r2SCAN run on FeSi-type RuSi, point defect As_i (remark: the guest may have taken a host atom's site) finished: minimum As–Ru interatomic distance in charge state +1 = 2.40 Å
PBE0-D3(BJ)/SMD//B3LYP-D4 run on aqueous cleavage of the Ge-S bond of Ge(OH)3-SGeH3 (a cluster model of sulfur-passivated germanium) by HF with H3O⁺, 3 further explicit waters, etchant at 1 mol/L, its parts already together, associative path (remark: this method missed its lab check; in ωB97M-V/SMD it lies below a neighboring minimum, so is no barrier from that side) finished: Gibbs free energy difference ΔG at 25 °C of transition state 1 (Ge-F formation accompanied by H transfer) with respect to the sum of the isolated reactants = 44.2 kJ mol⁻¹, free energy at 25 °C of the third activated complex (cleavage of the Ge-S bond) with the separated reactants taken as zero = 58.5 kJ mol⁻¹
transition-state theory on rev-vdW-DF2//r²SCAN+rVV10 run on pristine Ru(0001), reaction RuCp2 → C10H9Ru* + H* (by C-H scission; RuCp2 = bis(cyclopentadienyl)ruthenium) at a full inhibitor layer of trimethoxy(propyl)silane (bound by Si(nPr)(OMe)3 → SiC6H15O3* + ½ H2; 1.9 per nm²), 1.57 nm² cell, gas at 10 Pa (remark: not checked against measurements; the inhibitors move aside, over an unknown barrier; with estimated vibrations) finished: activation energy of the reaction from the adsorbed state, from the local Arrhenius slope at 250 °C = 0.97 eV, log10 of the rate constant from the adsorbed state in s⁻¹ at 250 °C = 2.7, log10 of the rate constant of the reverse reaction in s⁻¹ at 250 °C = 7.3, log10 of the reaction probability per surface collision at 250 °C = -8.7
HSE06 on r²SCAN geometries run on InAs (F-43m) with O on 3.12% of the As sites (5.6×10²⁰ cm⁻³), periodic array of neutral dopants, at the undoped r2SCAN+rVV10 lattice, no spin-orbit coupling (remark: not checked against measurements; its carriers are neither clearly free nor bound) finished: ΔE_VBM (doped minus undoped, host cores aligned) = -0.067 eV, band-unfolding weight of the VBM state = 92 %, atom-projected weight of O at the valence band edge E_V = 0.9 %
CCSD(T)//ωB97X-D3(BJ) run on gas-phase dissociative ionization e⁻ + CF3C≡CH → CF3CC⁺ (rearranged) + H + 2 e⁻, parent molecule: 3,3,3-trifluoropropyne finished: reaction threshold energy from thermochemistry at 0 K = 15.90 eV
r²SCAN on r²SCAN+rVV10 geometries run on In in place of Ga at the 180° domain wall on (10-10) in wurtzite GaN, the zigzag inversion boundary IDB*, charge 0, one defect per 99 Å² of wall, wall moving held flat (remark: not checked against measurements) finished: energy barrier for the DW to step through the point defect, easy direction of motion = 3.554 eV, activation energy of the single wall step that crosses the defect, taken in the harder direction = 3.629 eV, E_a for domain-wall motion past the defect (overall, easy direction) = 3.653 eV, overall migration barrier of the domain wall past the defect in the harder direction = 3.661 eV, activation energy for motion of an equal area of pristine domain wall = 3.418 eV
PBEsol run on TiO2 in the rutile structure with Gd on 2 of the Ti sites and 1 O site left vacant in 12 formula units, lowest arrangement found, stress-free, space group P1, the ideal rutile cell's axes a ≤ b (remark: not checked against measurements; the rutile cell is partly reconstructed; the rutile cell can't hold a distortion that may lower it; undoped rutile TiO2 comes out much too soft; includes local shifts around the defects) finished: average polar displacement of Ti along a = 0.036 Å, average polar displacement of Ti along b = 0.057 Å, average polar displacement of Ti along c = 0.015 Å
HSE06//r²SCAN+rVV10 run on AlN(0001) surface with 3/4 ML NH2 and 1/4 ML NH3 atop Al, after substitution of F for 9.0 NH2 per nm², 1.00 nm² cell (remark: the polar slab has an unscreened field) finished: E_VBM − E_vac for the upper half of the slab = -8.35 eV
scalar-relativistic PBE0 run on isolated neutral Fe–W atom pair, lowest electronic state found, relative to the separate atoms (remark: not checked against measurements) finished: pair potential V(r) at r = 0.3 Å = 10521.3 eV, pair potential V(r) at r = 0.35 Å = 6969.8 eV, pair potential V(r) at r = 0.4 Å = 4708.3 eV, pair potential V(r) at r = 0.45 Å = 3272.2 eV, pair potential V(r) at r = 0.5 Å = 2338.8 eV, pair potential V(r) at r = 0.6 Å = 1257.8 eV
r²SCAN+rVV10 run on wurtzite-structure Zn0.67Mg0.33O with 4.17% cation-site occupancy by hafnium and 4.17% charge-compensating metal-site vacancies, stress-free, one quasi-random Zn28Mg16Hf2O48 cell, single domain (remark: not checked against measurements) finished: elastic stiffness C11 = 186 GPa, elastic stiffness C12 = 116 GPa, elastic stiffness C13 = 99 GPa, elastic stiffness C33 = 114 GPa, elastic stiffness C44 = 45 GPa
RPBE + Boltzmann transport with electron-phonon scattering run on MoSi2-type Ti2Pd (remark: the same calculation in r2SCAN missed its lab check on Hall coefficients for a constant mean free path) finished: weak-field ordinary Hall coefficient at 295 K with the magnetic field along the a axis = 1.14 ×10⁻¹⁰ m³/C, weak-field ordinary Hall constant at 295 K for a c-axis field (positive if hole-like) = -1.48 ×10⁻¹⁰ m³/C, directionally averaged low-field Hall coefficient R_0 at T = 295 K = 0.267 ×10⁻¹⁰ m³/C, μ_Hall (295 K, e-ph scattering only, from direction-averaged quantities) = 1.6 cm2/V·s
LAK on r²SCAN geometries run on amorphous phase of In-Ga-Zn-O with 3:1:1 cation stoichiometry, H atom (neighbours Zn at 1.70 Å (which has 3 O), In at 1.88 Å (5 O); nearest O at 2.49 and 2.52 Å) at interstitial H (charge -1; as H on metal; nearest metals Zn at 1.7 Å, In at 1.9 Å, Zn at 2.3 Å, In at 2.7 Å and In at 3.3 Å) (remark: such values missed their lab check, which had only other elements; a learned potential made the glass; usually not the lowest form at this charge; includes a lasting rearrangement of the glass) finished: C_Q (e²qQ/h) of ²H = 0.057 MHz, EFG asymmetry parameter η = 0.41
transition-state theory on r²SCAN+rVV10 run on pristine Cu(111), (cyclopentadienyl)tris(dimethylamido)hafnium adsorbed on a full inhibitor layer of 2,2,6,6-tetramethyl-3,5-heptanedione (enol) (bound by Hthd → C11H19O2* + ½ H2; 1.3 per nm²), 1.48 nm² cell (remark: not checked against measurements; the inhibitors move aside, over an unknown barrier; with estimated vibrations) finished: k_B T² d ln k_des/dT for molecular desorption at 250 °C = 0.86 eV, log10(ν_des / s⁻¹) for desorption of the intact molecule at 250 °C = 19.1, log10[k_des,mol (s⁻¹)] at 150 °C = 8.9, log10[k_des,mol (s⁻¹)] at 250 °C = 10.9, log10[k_des,mol (s⁻¹)] at 350 °C = 12.2
PBEsol run on symmetric Σ19 [1-10] (331) tilt boundary of BCC tungsten (remark: not checked against measurements) finished: interfacial work of separation = 5.08 J m⁻²
PBEsol run on isolated Ru adatom on Mo(110) with 25% Co in the top layer (remark: the same calculation in r2SCAN+rVV10 missed its lab check on metal adatoms; the added element's arrangement is assumed) finished: adsorption energy relative to the free atom (negative = bound) = -7.211 eV
r²SCAN+rVV10 run on uncharged 180° domain wall in an NbOI2-type monolayer of NbOBr2, at +4% strain along the metal-oxygen chain axis with the other axis held, started within a pair of chains, two walls per 4 cells (remark: not checked against measurements; the wall may be at a saddle, and functionals differ widely) finished: domain wall energy (negative if stripe domains are favored) = 2.82 meV/Å, wall width (from the steepest gradient between rows) = 3.0 Å, maximum polar displacement between domain walls normalized to the single-domain value = 1
PBE0-D3(BJ) on r²SCAN+rVV10 geometries run on hydrogenated amorphous silicon carbonitride (SiCN:H) with 39% H (modelled as Si36N22C28H54), reaction Si-C + NH3 → Si-NH2 + H-C of one molecule with one Si-C bond, at the bond with the lowest transition state found (remark: barely checked against measurements; the glass is a bond-switching model; probably about 0.2 eV too low, to judge by coupled cluster on molecules) finished: activation energy E_a from the lowest-energy pre-reaction state at the bond = 0.83 eV
PBEsol + Boltzmann transport with a constant mean free path run on Nb2B3 (space group Cmcm), r2SCAN structure, axes c < a < b (remark: not checked against measurements) finished: transverse ordinary magnetoresistance Δρ/ρ_0 (three-axis mean, B × mean free path = 100 T·nm) = 2.2 %, transverse ordinary magnetoresistance Δρ/ρ_0 (three-axis mean, B × mean free path = 1000 T·nm) = 50 %, ordinary (orbital) longitudinal magnetoresistance averaged over three axes at a field–mean-free-path product of 100 T nm = 1.0 %, ordinary (orbital) longitudinal magnetoresistance averaged over three axes at a field–mean-free-path product of 1000 T nm = 19 %
r²SCAN on r²SCAN+rVV10 geometries run on non-crystalline Si3N4, one Kr atom, at one cell's lowest site, centred 2.68 Å from the nearest atom of the undisturbed glass, closest contact Kr to Si 2.77 Å (remark: not checked against measurements; a learned potential made the glass) finished: ΔE_sol (free gas → dissolved state, negative if exothermic) = 2.03 eV
r²SCAN with HSE06 band edges run on rhombohedral LiNbO3 (space group R3c, rhombohedral), point defect Ru_i, in the growth that favours it most, with chemical potentials relative to the elements of 0 eV for Ru (remark: a lower state may be missing; the guest may have taken a host atom's site; not checked against measurements) finished: E_f(q = +3, E_F = E_VBM) = -7.18 eV, E_f(q = +2, E_F = E_VBM) = -4.36 eV
HSE06 run on hexagonal GaN, point defect Ga_N, net spin 1 μB at charge +3 and 2 μB at charge +2, in a metastable form at charge +2 (remark: one charge is never the lowest (negative U); one vibration describes it poorly; such values missed their lab check) finished: Huang–Rhys factor S for relaxation in charge state +3 from the geometry of charge state +2 = 35, effective harmonic phonon energy of the q = +3 potential energy curve in the +3/+2 configuration coordinate diagram = 21 meV, Huang–Rhys factor S for relaxation in charge state +2 from the geometry of charge state +3 = 86, effective harmonic phonon energy of the q = +2 potential energy curve in the +3/+2 configuration coordinate diagram = 15 meV, FWHM at 0 K of the luminescence from electron capture by a centre of charge +3 = 0.35 eV
PBEsol on r²SCAN geometries run on amorphous Cu50Zr50 with one Cu atom replaced by Al, mean over sites (remark: not checked against measurements; a learned potential made the glass; only 1 site gave a value; sites were chosen for an easy hop of the host's atom) finished: vacancy binding energy, E_b, with a neighbouring Cu vacancy (positive if attractive) = 0.05 eV
HSE06 run on hafnon (HfSiO4), H_i–F_O center, in its lowest form at each charge (remark: the pair may not be bound; not checked against measurements) finished: (2+/0) defect level above the top of the valence band = 3.95 eV, pressure coefficient of the energy separation from the VBM up to the (+2/0) level = -4 meV/GPa, shift per unit pressure of the (+2/0) trap depth measured from the conduction band edge, E_C − E_T = 28 meV/GPa
HSE06//r²SCAN+rVV10 run on hydroxylated (101) surface of α-cristobalite SiO2, initially with 4.9 single silanol groups nm⁻², after adsorbing 1.2 HF nm⁻², 1.63 nm² cell finished: vacuum-referenced valence-band maximum (VBM) of the slab = -9.12 eV, CBM of the slab vs. vacuum = -1.58 eV
r²SCAN+rVV10 run on low-k organosilicate glass (SiCOH) with a 2:3 CH3:Si ratio (Si27C18O45H54 supercell), one NH3 molecule, at one cell's lowest site, centred 2.11 Å from the nearest atom of the undisturbed glass, closest contact H to H 2.22 Å, at rest (remark: the glass is a bond-switching model) finished: net charge of the molecule from Bader analysis = 0.01 e, longest molecular bond length = 1.021 Å, largest single-atom displacement of the glass network = 0.55 Å, energy cost of deforming the glass = 0.04 eV
transition-state theory on PBE0-D3(BJ) run on the gas-phase reaction SeH(NEtMe) → SeH(NHMe) + C2H4 (remark: not checked against measurements) finished: decadic logarithm of k∞ in s⁻¹ at a temperature of 200 °C = -15.5, decadic logarithm of k∞ in s⁻¹ at a temperature of 300 °C = -10.4, decadic logarithm of k∞ in s⁻¹ at a temperature of 400 °C = -6.8
r2SCAN run on amorphous phase of In-Ga-Zn-O with 2:1:2 cation stoichiometry, Zn atom (neighbours O at 2.02, 2.03 and 2.06 Å; H at 1.63 Å; nearest metal Zn at 2.97 Å; 1.63 Å from the defect) at interstitial H (charge -1; as H on metal; nearest metals Zn at 1.6 Å, Ga at 1.8 Å, In at 3.0 Å, Zn at 3.5 Å and In at 3.5 Å) (remark: not checked against measurements; a learned potential made the glass; usually not the lowest form at this charge; includes a lasting rearrangement of the glass; without the cell's charged background, about 0.2 eV higher per unit of positive charge; with the core hole its sign may differ) finished: initial-state ΔBE(Zn 1s) vs. the Zn mean in the defect-free film = 0.60 eV, initial-state zinc 1s core-electron binding energy minus that of the same atom without the defect = 0.70 eV
HSE06 run on dangling bond of N3≡Si• type near the Si3N4 interface with both polar faces of Al0.25Ga0.75N, 1.0 Å into the amorphous Si3N4 from interface 2, the N face, (000-1), of Al0.25Ga0.75N against Si3N4, total charge +1, reaction: Si-H + H on an anion → bare Si + H2 (remark: one path at one site in one model; the bonds that change differ from those named; the end is hardly a minimum; not checked against measurements) finished: ΔE of the final state (reference: dangling bond alone at q = 0, free H2, one hole at the Al0.25Ga0.75N VBM) = -2.70 eV
HSE06 (relaxed in HSE06) run on an O vacancy in amorphous Ga-Zn oxide (Ga:Zn = 1:5), 150-atom sample no. 6 (remark: a learned potential made the glass; not checked against measurements; the RPA puts such levels lower in energy; corrected for the glass's own relaxation) finished: depth of the thermodynamic transition level ε(+2/0) below the CBM, using the most stable site for each charge = -0.04 eV
HISS run on diamond cubic Si (space group Fd-3m), Co on Si's site, net spin 1 μB at charge 0 and 2 μB at charge -1 (remark: may be a broken-symmetry spin state; such barriers missed their lab check, and real ones can be far lower) finished: activation barrier for capture of an electron at charge 0, Marcus model = 0.87 eV, Marcus hole-capture barrier, q = -1 = 0.66 eV
PBEsol ΔSCF on r²SCAN+rVV10 geometries run on bare Rh(111), surface Rh atom (bonded to 9 Rh, and to Cl and Al of the adsorbate; 0.1 Å above the adsorbate-free surface's top heavy atom; one of 2 alike) beside intact adsorbed AlCl3, coverage 1.01 per nm² (remark: its lab check passed, but had no case like this; at best metastable, as a reacted form is lower) finished: Rh 3d5/2 core-level binding energy (CLBE, Fermi-level reference, aligned to one measured peak) = 306.98 eV, Rh 3d5/2 core-level shift with respect to the substrate line = -0.24 eV
PBE0-D3(BJ)//ωB97X-D3(BJ) run on gaseous AsH2I, name: iodoarsine finished: first vertical ionization energy = 9.18 eV